SCAN gives Ti2GeSi3 (P4/mmm) (in the W2GeSi3 lattice) a density of states within about 0.4 eV of the Fermi energy of 0.784 states/eV per atom.
r2SCAN+SOC gives gallium (R-3m) a density of states within about 0.4 eV of the Fermi energy of 0.227 states/eV per atom.
BEEF-vdW predicts that Ag2CuSbSe4 (I-42m) has a density of states within about 0.4 eV of the Fermi energy of 0.428 states/eV per atom.
DFT (LDA) gives TiTa2AlC2 (titanium tantalum aluminum carbide) (P63/mmc) a density of states within about 0.4 eV of the Fermi energy of 0.287 states/eV per atom.
DFT (PBEsol) predicts that La4Rh4PbSi3 (lanthanum rhodium lead silicide) (I4mm) (in the Y4Rh4PbSi3 lattice) has a density of states within about 0.4 eV of the Fermi energy of 0.804 states/eV per atom.
DFT (PBEsol) predicts that intermetallic ZrAuAl (Amm2) (remark: doubtful: it relaxed to a cell whose proportions differ from the given one's by over 8%) has a density of states within about 0.4 eV of the Fermi energy of 0.621 states/eV per atom.
DFT (r2SCAN) predicts that Sc4TiVNi6 (C2/m) (on the lattice of Sc4TiVPd6) has a density of states within about 0.4 eV of the Fermi energy of 0.904 states/eV per atom.
r2SCAN+rVV10 gives Ba3Cu2AgO6 (C2/m) a density of states within about 0.4 eV of the Fermi energy of 0.178 states/eV per atom and a ΔE_mix vs. P4/mmm BaCuO2 and P4/mmm BaAgO2 of -13.16 meV/atom.
hybrid DFT (HSE06) gives Mg2LaCuP3 (magnesium lanthanum copper phosphide) (P63/mmc) a density of states within about 0.4 eV of the Fermi energy of 0.258 states/eV per atom.
DFT (PBEsol) predicts that HfRu4VN6 (P3m1) has a density of states within about 0.4 eV of the Fermi energy of 0.513 states/eV per atom.
hybrid DFT (HSE06) predicts that MgLaAgSiGe (C2221) has a density of states within about 0.4 eV of the Fermi energy of 0.351 states/eV per atom, a highest Γ-point phonon frequency of the simulation cell of 350.8 1/cm and a ΔE_mix vs. I-4m2 MgLaAgSi2 and I-4m2 MgLaAgGe2 of 3.280 meV/atom.
DFT (r2SCAN) gives Nb6C2O3N (Cm) a density of states within about 0.4 eV of the Fermi energy of 0.349 states/eV per atom, a highest Γ-point phonon frequency of the simulation cell of 698.4 1/cm and a ΔE_mix vs. Amm2 Nb3CN2 and Amm2 Nb3CO2 of -26.73 meV/atom.
LAK predicts that RhSi2 (Fm-3m) has a density of states within about 0.4 eV of the Fermi energy of 0.290 states/eV per atom.
r2SCAN+D3(BJ) gives NbSn3S8 (P-3m1) (at 1 GPa) a density of states within about 0.4 eV of the Fermi energy of 0.287 states/eV per atom.
rVV10 gives NbW3O8 (niobium tungsten oxide) (R3m) a density of states within about 0.4 eV of the Fermi energy of 0.136 states/eV per atom, a Hill-averaged shear modulus GH of 60.77 GPa, an isotropic Young's modulus in the Voigt–Reuss–Hill (VRH) scheme of 153.6 GPa, an elastic stiffness constant C11 of 494.0 GPa, an elastic stiffness constant C12 of 160.7 GPa and an elastic stiffness constant C13 of 13.87 GPa.
hybrid DFT (HSE06) predicts that GePb2 (P3m1) has a density of states within about 0.4 eV of the Fermi energy of 0.207 states/eV per atom.
DFT (r2SCAN) predicts that Cu2PbSTeSe (P21) has a density of states within about 0.4 eV of the Fermi energy of 0.673 states/eV per atom.
BEEF-vdW gives Hf2TeSe (Imma) a density of states within about 0.4 eV of the Fermi energy of 0.668 states/eV per atom and a ΔE_mix vs. P4/nmm HfTe and P4/nmm HfSe of 4.996 meV/atom.
DFT (r2SCAN) predicts that NiAs-type aluminum arsenide (remark: doubtful) has a density of states within about 0.4 eV of the Fermi energy of 0.215 states/eV per atom.
r2SCAN+SOC gives Ti6Ga2BC (C2/m) a density of states within about 0.4 eV of the Fermi energy of 0.635 states/eV per atom.
DFT (r2SCAN) predicts that Hf3TiTa4Ge4 (hafnium titanium tantalum germanide) (I4mm) has a density of states within about 0.4 eV of the Fermi energy of 0.412 states/eV per atom, a highest Γ-point phonon frequency of the simulation cell of 250.4 1/cm and a ΔE_mix vs. P4/nmm HfTaGe and P4/nmm TiTaGe of 8.250 meV/atom.
OFR2 predicts that LaAuInGa2 (C2) has a density of states within about 0.4 eV of the Fermi energy of 0.311 states/eV per atom.
DFT (r2SCAN) gives Si6GeCSn4 (C2) a density of states within about 0.4 eV of the Fermi energy of 0.101 states/eV per atom, a highest Γ-point phonon frequency of the simulation cell of 566.7 1/cm and a ΔE_mix vs. Imm2 Si3GeSn2 and Imm2 Si3CSn2 of -26.51 meV/atom.
WC predicts that Ta2WN3 (tantalum tungsten nitride) (R32) has a density of states within about 0.4 eV of the Fermi energy of 0.349 states/eV per atom.
DFT (PBEsol) gives Co2NiSi3P6 (C2) ((010) plane strained biaxially by +1.2%) a density of states within about 0.4 eV of the Fermi energy of 0.477 states/eV per atom, an elastic strain energy of 1.937 meV/atom and a half-trace of the in-plane stress tensor (compression negative) of 1.668 GPa.
HISS+SOC gives intermetallic BaSr2Ca3Mg6 (C2/m) a density of states within about 0.4 eV of the Fermi energy of 0.731 states/eV per atom and a ΔE_mix vs. P4/mmm BaCaMg2 and P4/mmm SrCaMg2 of 1.947 meV/atom.
hybrid DFT (HSE06) predicts that GaB2N2P (P3m1) has a density of states within about 0.4 eV of the Fermi energy of 0.080 states/eV per atom.
r2SCAN+rVV10+SOC gives intermetallic Ni5AuSn6 (R-3) (4 GPa) a density of states within about 0.4 eV of the Fermi energy of 0.430 states/eV per atom.
DFT (r2SCAN) gives Sr3Al2Se6 (strontium aluminum selenide) (I4/mmm) a density of states within about 0.4 eV of the Fermi energy of 0.088 states/eV per atom.
DFT (LDA) gives Ca10CuAg (I4/mmm) (-2.4% biaxial strain in the (110) plane) a density of states within about 0.4 eV of the Fermi energy of 1.009 states/eV per atom, an elastic strain energy of 5.628 meV/atom and a half-trace of the in-plane stress tensor (compression negative) of -1.282 GPa.
r2SCAN+rVV10 gives Hf2ZrPt3Ni3Zn3 (Imm2) a density of states within about 0.4 eV of the Fermi energy of 0.575 states/eV per atom.
DFT (PBEsol) predicts that Sr2LaRu3O9 (strontium lanthanum ruthenium oxide) (P-3m1) has a density of states within about 0.4 eV of the Fermi energy of 0.596 states/eV per atom, a degree of spin polarisation around EF of -17.88 %, a highest Γ-point phonon frequency of the simulation cell of 727.6 1/cm and a largest atomic spin magnetic moment of 0.822 μB.